DFT results

1. WRu8 (space group I4/mmm): r2SCAN+D3(BJ)+SOC DOS within ~0.2 eV of EF 1.037 states/eV per atom
2. C3H9ISn (space group No. 11): PET-OMAD-S+D3(BJ) (machine-learned potential) lowest optical-branch frequency at the BZ center (negative for an imaginary mode) 30.06 cm⁻¹
3. ordered SnSTe0.5Se0.5 (space group No. 26): vdW-DF-C09 DOS within ~0.4 eV of EF 0.167 states/eV per atom
4. 4H-GeC, -1.5% uniaxial strain along [0001]: r2SCAN+D3(BJ)-ATM εs 10.4